r2SCAN with semicore states gives an O atom (bonded to 3 Ga at 1.80 to 1.97 Å) in a-InGaZnO$_4$ cooled at a rate of 3 × 10¹² K/s (defect-free, melt-quenched sample 1) (remark: such values missed their lab check; a learned potential made the glass) a C_Q (e²qQ/h) of ¹⁷O of 4.90 MHz.
r2SCAN predicts that an O atom (bonded to 1 In, 1 Ga and 1 Zn; 2.87 Å from the defect) at an O vacancy holding one H (charge +1; as H on metal; the missing O was bonded to 2 In, 1 Ga and 1 Zn; nearest metals In at 2.1 Å, In at 2.2 Å, Ga at 2.2 Å, Zn at 2.6 Å and Zn at 3.6 Å) in amorphous In-Ga-Zn oxide (In:Ga:Zn = 1:3:2) (remark: such values missed their lab check; a learned potential made the glass) has a C_Q (e²qQ/h) of ¹⁷O of 4.53 MHz and an electric-field-gradient (EFG) asymmetry η of 0.75.
LAK on r2SCAN geometries predicts that an O atom (bonded to 2 In, 1 Ga and 1 Zn; to 2 In and 1 Ga without the defect; 3.03 Å from the defect) at an O vacancy (charge +2; the missing O was bonded to 2 In, 1 Ga and 1 Zn; nearest metals In at 2.2 Å, Ga at 2.3 Å, In at 2.3 Å, Zn at 2.9 Å and Zn at 3.4 Å) in amorphous In-Ga-Zn-O (In:Ga:Zn = 2:1:3) (remark: such values missed their lab check; a learned potential made the glass; includes a lasting rearrangement of the glass; the sign means little, as η is near 1) has a C_Q (e²qQ/h) of ¹⁷O of -4.18 MHz.
HSE06 on r2SCAN geometries gives an O atom (bonded to 1 In, 1 Ga and 2 Zn at 1.88 to 2.48 Å) in amorphous In-Ga-Zn-O (In:Ga:Zn = 2:1:1) (defect-free, melt-quenched sample 1) (remark: such values missed their lab check; a learned potential made the glass) a C_Q (e²qQ/h) of ¹⁷O of 4.54 MHz.
LAK on r2SCAN geometries gives an O atom (bonded to 4 In; 3.95 Å from the defect) at an O vacancy holding one H (charge +1; as H on metal; the missing O was bonded to 1 In, 1 Ga and 2 Zn; nearest metals Ga at 1.7 Å, Zn at 2.1 Å, In at 2.5 Å, Zn at 2.8 Å and Zn at 3.5 Å) in amorphous In-Ga-Zn oxide (In:Ga:Zn = 4:2:3) (remark: such values missed their lab check; a learned potential made the glass) a C_Q (e²qQ/h) of ¹⁷O of 2.11 MHz.
LAK on r2SCAN geometries gives an O atom (bonded to 1 Ga and 3 Zn; 2.90 Å from the defect) at an O vacancy holding one H (charge +1; as H on metal; the missing O was bonded to 4 Zn; nearest metals Zn at 1.7 Å, Zn at 2.1 Å, Zn at 2.7 Å, Zn at 2.7 Å and Ga at 3.2 Å) in amorphous Ga-Zn-O with Ga:Zn = 1:5 (remark: such values missed their lab check; a learned potential made the glass) a C_Q (e²qQ/h) of ¹⁷O of 2.17 MHz.
LAK on r2SCAN geometries gives an O atom (bonded to 1 In, 1 Ga and 1 Zn; 1.87 Å from the defect) at interstitial H (charge -1; as a hydroxyl; nearest metals Ga at 2.4 Å, Zn at 2.5 Å, Zn at 2.5 Å, Ga at 2.8 Å and In at 3.0 Å) in amorphous In-Ga-Zn-O (In:Ga:Zn = 1:4:1) (remark: such values missed their lab check; a learned potential made the glass; it may ionize in a larger cell; metals trap two of the electrons, and in HSE06 such forms are almost never as stable as charge +1) a C_Q (e²qQ/h) of ¹⁷O of 2.90 MHz.
r2SCAN gives an O atom (of a hydroxyl; neighbours Ga at 1.88 Å (which has 4 O), Zn at 2.03 Å (4 O), Zn at 2.14 Å (6 O); H at 1.020 Å; 1.02 Å from the defect) at interstitial H (charge +1; as a hydroxyl; nearest metals Ga at 2.3 Å, Ga at 2.3 Å, Zn at 2.7 Å, In at 2.8 Å and Zn at 3.0 Å) in amorphous In-Ga-Zn-O (In:Ga:Zn = 2:1:2) (remark: such values missed their lab check; a learned potential made the glass; the sign means little, as η is near 1) a C_Q (e²qQ/h) of ¹⁷O of 3.50 MHz and an electric-field-gradient (EFG) asymmetry η of 0.92.